- amorphous Sn70Ga18W12 oxide: r²SCAN (remark: a learned potential made the glass) static relative permittivity 13.358
- glassy Nb–La–Te–O (5.3 at.% Nb, 4.7 at.% La, 23.3 at.% Te and 66.8 at.% O): r²SCAN (remark: a learned potential made the glass) static relative permittivity 20.744
- amorphous Al73Si14Y13 oxide: r²SCAN (remark: a learned potential made the glass) static relative permittivity 8.831
- glassy Si–Sr–B–O–N (29.2 at.% Si, 10.3 at.% Sr, 3.4 at.% B, 23.4 at.% O and 33.7 at.% N): r²SCAN (remark: a learned potential made the glass) static relative permittivity 8.850
- glassy Ta23Ti6.5O70.5: r²SCAN (remark: a learned potential made the glass) static relative permittivity 19.587
- glassy SbS (atomic ratio Sb:S = 44:56): r²SCAN (remark: a learned potential made the glass) static relative permittivity 20.392
- glassy In32Ga8O60: r²SCAN (remark: a learned potential made the glass) static relative permittivity 16.454
- glassy Hf27.3Al7.3O65.5: r²SCAN (remark: a learned potential made the glass) static relative permittivity 16.111
- amorphous Ta77Sc16Hf7 oxide: r²SCAN (remark: a learned potential made the glass) static relative permittivity 20.225
- glassy Ta–Si–Hf–O (17.1 at.% Ta, 10.4 at.% Si, 3 at.% Hf and 69.5 at.% O): r²SCAN (remark: a learned potential made the glass) static relative permittivity 11.619
- glassy SiCN:H (36 at.% Si, 20 at.% C, 23 at.% N and 21 at.% H, mass density 2.176 g cm⁻³): r²SCAN (remark: a learned potential made the glass) static relative permittivity 7.042
- glassy GeTeSe (atomic ratio Ge:Te:Se = 39:39:22): r²SCAN (remark: a learned potential made the glass) static relative permittivity 19.683